Calculated properties

crystal, case, functional, remark, result
surface reaction NH2(a) → NH(a) + H(a) on Ru(0001) at a pre-existing NH coverage of 5.9 nm⁻², 1.02 nm² cell, harmonic transition-state theory on RPBE//rev-vdW-DF2, the layer rearranges into a lower form than its reference; counts from the reactant's rearranged layer, log10 k_fwd (s⁻¹) at 200 °C 3.8; log10 k_fwd (s⁻¹) at 300 °C 5.4; log10 k_fwd (s⁻¹) at 400 °C 6.6
the reaction HI* + F* → HF* + I* on Mo(110), -, harmonic transition-state theory on optB88-vdW//rev-vdW-DF2, the same calculation in rev-vdW-DF2 missed its lab check on barriers, "log10 of the forward rate constant in s⁻¹ at 200 °C, per site at unit coverages 12.2; log10 of the forward rate constant in s⁻¹ at 300 °C, per site at unit coverages 12.3; log10 of the forward rate constant in s⁻¹ at 400 °C, per site at unit coverages 12.3; common logarithm of the rate constant of the back reaction in s⁻¹ per site, at 300 °C and unit coverages 5.8"